DFT results

Q: What does ωB97M-V/C-PCM//B3LYP-D4 with no outer waters give for [Te(C₃H₂O₄)(OH)₅]⁻ + C₃H₄O₄ = [TeO(C₃H₃O₄)₂(OH)₃]⁻ + H₂O (aqueous) (ligand, in any protonation state: malonate) (remark: not checked against measurements, and ωB97M-V/SMD's mean absolute error on binding constants is 9.3 log units)?
A: The log K at 25 °C is -6.1.